First-principles data

r2SCAN+rVV10 run on amorphous Y2Si2O7 network, one Kr atom, at one cell's bottleneck, in a ring of 2 Y, 3 Si and 5 O atoms, centred 1.69 Å from the nearest atom of the undisturbed glass, closest contact Kr to O 2.53 Å (remark: a learned potential made the glass; bonds of the glass change) finished: jump distance = 3.9 angstrom, greatest start-to-end displacement of an atom of the glass matrix in the activated hop = 0.7 angstrom, single-jump E_a from the less stable side (coarser settings) = 1.49 eV, ΔE‡ for that one hop from the deeper to the shallower site (coarser settings) = 2.59 eV
r2SCAN+rVV10 run on amorphous Sc2O3 network, one Ne atom, at one cell's bottleneck, centred 2.14 Å from the nearest atom of the undisturbed glass, closest contact Ne to Sc 2.31 Å (remark: a learned potential made the glass; bonds of the glass change; the gas only turns or shifts at the saddle) finished: jump distance = 0.3 angstrom, greatest start-to-end displacement of an atom of the glass matrix in the activated hop = 2.2 angstrom, single-jump E_a from the less stable side (coarser settings) = 0.59 eV, ΔE‡ for that one hop from the deeper to the shallower site (coarser settings) = 1.56 eV